First-principles data

SnSe, doped with 10^20.2 cm⁻³ Na, grown at 700 °C with anion share 0.6 by VASP (PBEsol with hybrid band edges) (remark: in holes, at the solubility limit) → base-10 logarithm of the doping limit per cm³ 20.29
aluminum-doped zinc-blende SiC (N_Al = 10^17 cm⁻³, T_growth = 1600 °C, anion share = 1) by VASP (PBEsol with hybrid band edges) (remark: in holes, at the solubility limit) → base-10 logarithm of the doping limit per cm³ 19.35
ZnTe doped to 10^17.35 atoms/cm³ with lithium and to 10^20.7 atoms/cm³ with sulfur (grown at 770 °C, anion share 1) by VASP (PBEsol) (remark: in holes, at the solubility limit) → base-10 logarithm of the doping limit per cm³ 20.22
Nb-doped WS2 (10^20.28 cm⁻³) grown at 900 °C with an anion share of 0 by VASP (PBEsol with hybrid band edges) (remark: in holes, at the solubility limit) → base-10 logarithm of the doping limit per cm³ 18.81
Na-doped SnS (10^16.3 cm⁻³) grown at 300 °C with an anion share of 1 by VASP (PBEsol with hybrid band edges) (remark: in holes, at the solubility limit) → base-10 logarithm of the doping limit per cm³ 19.70
GaAs, doped with 10^20.5 cm⁻³ Be, grown at 900 °C with anion share 0.7 by VASP (PBEsol with hybrid band edges) (remark: in holes, at the solubility limit) → base-10 logarithm of the doping limit per cm³ 20.26
WSe2, doped with 10^19 cm⁻³ Nb, grown at 740 °C with anion share 0.7 by VASP (PBEsol with hybrid band edges) (remark: in holes, at the solubility limit) → base-10 logarithm of the doping limit per cm³ 20.51
Ga-doped Ge (10^19 cm⁻³) grown at 900 °C by our DFT code (r2SCAN) (remark: in holes, at the solubility limit) → base-10 logarithm of the doping limit per cm³ 20.94